DFT results

BEEF-vdW predicts that monoclinic Zn4Se2STe (Pm) (remark: doubtful: it relaxed to a cell whose proportions differ from the given one's by over 8%) has an incompressibility of 13 GPa.
GGA-PBEsol predicts that TaMoN2 (Pmma) has an incompressibility of 365 GPa.